Computed values

| formula | symmetry | system | method | remark | result |
|---|---|---|---|---|---|
| Cl1 Li1 N1 Ta1 | P6̄m2, #187 | - | DFT (PBEsol) | - | density of states within about 0.2 eV of the Fermi level 0.525 states/eV per atom |
| Ge3 Ni2 Pt2 Si1 | Pm, #6 | [001]–[010] shear strain: +1.12% | DFT (PBEsol) | - | density of states within about 0.2 eV of the Fermi level 0.352 states/eV per atom; energy relative to the unstrained cell 0.337 meV/atom; shear stress 0.695 GPa |
| Fe1 N1 | Fm3̄m, #225 | - | DFT (PBE) | not the ground state; doubtful | density of states within about 0.2 eV of the Fermi level 1.309 states/eV per atom; largest spin moment on one atom 1.988 μB |
| C2 N2 Nb3 Ta1 | I4/mmm, #139 | (001)-plane biaxial strain: -1% | SCAN | - | density of states within about 0.2 eV of the Fermi level 0.392 states/eV per atom |
| Ga3Al | P4/mmm | - | DFT (PBEsol) | - | density of states within about 0.2 eV of the Fermi level 0.375 states/eV per atom |
| zinc blende NbN | - | - | r2SCAN meta-GGA | - | density of states within about 0.2 eV of the Fermi level 0.654 states/eV per atom; mean Fermi velocity 3.879 10⁵ m/s; energy relative to the P63/mmc structure 447.9 meV/atom |
| Hf₂InC MAX phase | P6₃/mmc, #194 | - | DFT (PBEsol) | - | density of states within about 0.2 eV of the Fermi level 0.250 states/eV per atom |
| HfTiSi2 | Pmc21 | +1.5% biaxial strain in the (001) plane | DFT-LDA | - | density of states within about 0.2 eV of the Fermi level 0.291 states/eV per atom |
| MnFe | P4/nmm | - | r2SCAN meta-GGA | - | density of states within about 0.2 eV of the Fermi level 0.873 states/eV per atom; mean Fermi velocity 2.495 10⁵ m/s; spin polarisation near the Fermi level 46.37 %; largest spin moment on one atom 2.485 μB |
| Cu1 O2 Sn1 | - | 2D sheet, in-plane εxx = εyy = -0.75% | DFT (PBE) | doubtful | density of states within about 0.2 eV of the Fermi level 0.238 states/eV per atom; mean in-plane stress, positive in tension -0.853 N/m |
| Zr2CSn MAX phase | P63/mmc | -1.5% biaxial strain in the (0001) plane | DFT (PBEsol) | - | density of states within about 0.2 eV of the Fermi level 0.393 states/eV per atom; energy relative to the unstrained cell 5.713 meV/atom; mean in-plane stress, positive in tension -3.604 GPa |
| B1 La1 Pt3 | P6/mmm, #191 | (0001)-plane biaxial strain: -1.6% | DFT (PBEsol) | - | density of states within about 0.2 eV of the Fermi level 0.379 states/eV per atom; mean in-plane stress, positive in tension -4.124 GPa |
| S1 Se2 Zn3 | P3̄m1, #164 | - | r2SCAN meta-GGA | doubtful | density of states within about 0.2 eV of the Fermi level 0.202 states/eV per atom |
| Ge1 Pd2 Pt2 Si3 | Pm, #6 | (001)-plane biaxial strain: -0.8% | rev-vdW-DF2 | - | density of states within about 0.2 eV of the Fermi level 0.279 states/eV per atom |
| Hf3 N4 Nb1 | Pm3̄m, #221 | - | DFT-LDA | - | density of states within about 0.2 eV of the Fermi level 0.387 states/eV per atom |
| Cu1 O3 Si1 | Pmn2₁, #31 | - | r²SCAN+D4 | - | density of states within about 0.2 eV of the Fermi level 0.294 states/eV per atom |